Q: What does r²SCAN+U give for trigonal Ni2Al6O11 [P-3, #147]?
A: The modulus of rigidity is 145.7 GPa and the Young modulus is 363 GPa.

Q: What does r2SCAN give for the tetragonal LuMn4Si2(211) surface [P42/mnm, #136]?
A: The surface energy per unit area is 1.65 J m⁻².

Q: What does r2SCAN give for tetragonal MgMo2O4 [I-4m2, #119]?
A: The density is 6.23 g/cm^3, the energy above the convex hull of competing phases is 154 meV/atom and the crystal binding energy relative to isolated atoms is 5.58 eV/atom.

Q: What does r2SCAN give for monoclinic Mg3MoN4 [C2, #5]?
A: The energy above the convex hull of competing phases is 110 meV/atom.

Q: What does r²SCAN+rVV10 give for monoclinic Mn2HfSe4 [P2/c, #13]?
A: The magnetic moment per atom is 0.00 μB/atom.

Q: What does r2SCAN give for ZrBe3 [R-3m]?
A: The average volume per atom is 11.9 A^3/atom.

Q: What does r2SCAN give for trigonal VPt2Al3 [P-3m1, #164] (remark: the magnetic order is undecided)?
A: The magnetic moment per atom is 0.02 μB/atom.

Task: estimate the r²SCAN+rVV10 result for monoclinic Sn2(PO4)F [P21, #4] (no spin).
Answer: calculated band gap E_g 3.43 eV

Task: estimate the r²SCAN+U result for tetragonal Mn2NbO6 [P42nm, #102].
Answer: magnetic moment per atom 0.78 μB/atom

Task: estimate the r2SCAN result for cubic Sr8ScHfV6O24 [Pm-3m, #221].
Answer: density 5.64 g/cm^3, energy above the convex hull of competing phases 34 meV/atom, crystal binding energy relative to isolated atoms 6.17 eV/atom and density of states at the Fermi level 0.19 per eV per atom

Q: What does r²SCAN+rVV10 give for the (211) surface of Sn4TeS3 [Pm-3m]?
A: The work function Φ is 4.26 eV.

Task: estimate the r2SCAN result for rhombohedral MgZn2GaN3 [R3m, #160].
Answer: density 5.69 g/cm^3, energy above the convex hull of competing phases 67 meV/atom and crystal binding energy relative to isolated atoms 3.50 eV/atom

Task: estimate the r2SCAN result for rhombohedral Li2Si3S [R3m, #160].
Answer: average volume per atom 17.9 A^3/atom

Task: estimate the r²SCAN+rVV10 result for the trigonal As2O3(20-21) surface [P321, #150].
Answer: surface energy per unit area 0.10 J m⁻²

Q: What does PBEsol give for the hexagonal MnFeB(10-11) surface [P63mc, #186] (no spin)?
A: The surface energy per unit area is 3.36 J m⁻².

Q: What does r²SCAN+rVV10 give for triclinic CrZn3P4 [P-1, #2]?
A: The density is 4.60 g/cm^3, the energy above the convex hull of competing phases is 250 meV/atom, the crystal binding energy relative to isolated atoms is 2.98 eV/atom and the density of states at the Fermi level is 0.02 per eV per atom.

Q: What does r2SCAN give for Nb8Tc2O25 [I-4] (remark: the magnetic order is undecided)?
A: The magnetic moment per atom is 0.01 μB/atom.

Q: What does r2SCAN give for cubic CsBePO3F2 [P213, #198]?
A: The average volume per atom is 15.6 A^3/atom.

Q: What does r2SCAN give for tetragonal ScAg2Sn [P4/nmm, #129]?
A: The density is 7.68 g/cm^3, the energy above the convex hull of competing phases is 24 meV/atom, the crystal binding energy relative to isolated atoms is 3.61 eV/atom and the density of states at the Fermi level is 0.31 per eV per atom.

Q: What does r2SCAN give for orthorhombic Sc2GaB2 [Pmmm, #47] (remark: the magnetic order is undecided)?
A: The max. atomic moment is 0.17 μB, the magnitude of the spin polarization at the Fermi level is 0.00 % and the energetic preference for ferromagnetism over the lowest-lying alternative ordering is -2 meV per magnetic atom.

Q: What does r2SCAN give for MnGe2O6 [P42/mnm]?
A: The modulus of rigidity is 144 GPa and the Young modulus is 364 GPa.

Q: What does r2SCAN give for Li4Mn4CN2S [Pnc2]?
A: The formation energy per atom is -0.61 eV/atom.

Task: estimate the r2SCAN result for hexagonal CaNiPd4 [P-6m2, #187].
Answer: formation energy per atom -0.29 eV/atom

Q: What does r²SCAN+U give for VB2O4 [Cc]?
A: The modulus of rigidity is 93 GPa and the Young modulus is 236 GPa.